DFT results

MgGa2GeO6 in C2/c, #15; r2SCAN with spin–orbit coupling; spin-orbit-induced spin splitting in the valence band 0.00 meV; valence-band spin-splitting constant 0.00 eV Å; magnitude of the conduction-band spin splitting 0.00 meV; spin-splitting strength α in the conduction band 0.00 eV Å
C19H13NO in P-1; hybrid DFT (HSE06); calculated VBM–CBM gap 3.1 eV